{"formula": "Li₂CdGeSe₄", "sg": "I4̄2m, no. 121", "measured": "Li2CdGeSe4 (orthorhombic): band gap = 2.5 eV", "xc": "optB88-vdW", "computed band gap [eV]": 0.93}